Simulation summary

formula, space group, functional, remark, energy relative to the composition-weighted average of BaSrZr2O6 and BaCaZr2O6 in their P4/mmm forms [meV atom⁻¹]
ordered Ba0.5Sr0.25Ca0.25ZrO3, #139, DFT (LDA), doubtful: it includes the strain energy of another functional's geometry, 0.301